DFT-r2SCAN run on Ru6MoCr (P-6m2), +3% uniaxial strain along [11-20] finished: c = 4.230 Å, ρ_calc = 11.42 g/cm3, average nearest-neighbor distance ⟨dNN⟩ = 2.627 Å, min. Mo–1NN distance = 2.640 Å, largest Mo–ligand distance in the first coordination shell = 2.789 Å, mean transverse normal strain = -0.790 %
DFT-r2SCAN run on PbZr2P (P63/mmc), -0.5% biaxial strain in the (10-10) plane finished: c = 14.54 Å, ρ_calc = 8.011 g/cm3, average nearest-neighbor distance ⟨dNN⟩ = 2.697 Å, min. Pb–1NN distance = 3.100 Å, largest Pb–ligand distance in the first coordination shell = 3.101 Å, strain perpendicular to the (10-10) plane = 0.768 %
DFT-r2SCAN run on AgTcF6 (R-3) finished: c = 14.96 Å, ρ_calc = 4.673 g/cm3, average nearest-neighbor distance ⟨dNN⟩ = 1.946 Å
DFT-r2SCAN run on Al5Cu3NiRh (P4mm), -1% biaxial strain in the (100) plane finished: c = 14.29 Å, ρ_calc = 6.385 g/cm3, average nearest-neighbor distance ⟨dNN⟩ = 2.534 Å, min. Al–1NN distance = 2.479 Å, largest Al–ligand distance in the first coordination shell = 3.013 Å, strain perpendicular to the (100) plane = 1.379 %
DFT-r2SCAN run on Hf2Si (I4/mcm), -1.5% uniaxial strain along [100] finished: c = 5.186 Å, ρ_calc = 11.64 g/cm3, average nearest-neighbor distance ⟨dNN⟩ = 2.712 Å, min. Si–1NN distance = 2.593 Å, largest Si–ligand distance in the first coordination shell = 2.785 Å, mean transverse normal strain = 0.365 % [experimental value: unstrained Hf2Si (tetragonal, I4/mcm): a = 6.48, c = 5.21 Å, density 11.7 g/cm³ (calculated from lattice constants)]
HSE06+D3 run on NiPt3S8 (R-3m), +0.8% biaxial strain in the (10-10) plane finished: c = 16.76 Å, ρ_calc = 6.412 g/cm3, average nearest-neighbor distance ⟨dNN⟩ = 2.305 Å, min. S–1NN distance = 2.264 Å, largest S–ligand distance in the first coordination shell = 2.369 Å, strain perpendicular to the (10-10) plane = -0.279 %
DFT-r2SCAN run on HfWN2 (P-6), +1.6% biaxial strain in the (10-10) plane finished: c = 5.920 Å, ρ_calc = 13.80 g/cm3, average nearest-neighbor distance ⟨dNN⟩ = 2.095 Å, min. Hf–1NN distance = 2.097 Å, largest Hf–ligand distance in the first coordination shell = 2.242 Å, strain perpendicular to the (10-10) plane = -1.121 %
DFT-r2SCAN run on Pd9MnTa2 (I4/mmm), -2.4% uniaxial strain along [100] (remark: not the ground state) finished: c = 23.84 Å, ρ_calc = 12.73 g/cm3, average nearest-neighbor distance ⟨dNN⟩ = 2.704 Å, min. Pd–1NN distance = 2.696 Å, largest Pd–ligand distance in the first coordination shell = 2.829 Å, mean transverse normal strain = 0.725 %
DFT-r2SCAN run on MoNb4Hf4 (I4/mmm), -2.4% uniaxial strain along [100] finished: c = 3.367 Å, ρ_calc = 11.34 g/cm3, average nearest-neighbor distance ⟨dNN⟩ = 2.806 Å, min. Mo–1NN distance = 2.816 Å, largest Mo–ligand distance in the first coordination shell = 2.816 Å, mean transverse normal strain = 0.802 %
DFT-PBEsol run on InPtU (P-62m), +4.5% biaxial strain in the (10-10) plane finished: c = 4.314 Å, ρ_calc = 14.01 g/cm3, average nearest-neighbor distance ⟨dNN⟩ = 2.815 Å, min. U–1NN distance = 2.941 Å, largest U–ligand distance in the first coordination shell = 3.439 Å, strain perpendicular to the (10-10) plane = -5.261 % [experimental value: unstrained InPtU (Fe2P type, P-62m): c = 4.055 Å]
DFT-r2SCAN run on Ga4CuPd3La2 (P-4m2), -0.8% uniaxial strain along [100] finished: c = 10.04 Å, ρ_calc = 8.073 g/cm3, average nearest-neighbor distance ⟨dNN⟩ = 2.672 Å, min. Cu–1NN distance = 2.504 Å, largest Cu–ligand distance in the first coordination shell = 2.516 Å, mean transverse normal strain = 0.277 %
DFT-HSE06 run on CdAs2 (I4122), -1.6% biaxial strain in the (100) plane finished: c = 4.627 Å, ρ_calc = 5.766 g/cm3, average nearest-neighbor distance ⟨dNN⟩ = 2.521 Å, min. As–1NN distance = 2.428 Å, largest As–ligand distance in the first coordination shell = 2.720 Å, strain perpendicular to the (100) plane = 2.188 % [experimental value: unstrained CdAs2 (I4122): a = 7.95, c = 4.67 Å (powder, X-ray diffraction); unstrained CdAs2 (tetragonal, I4122): density 5.64 g/cm³]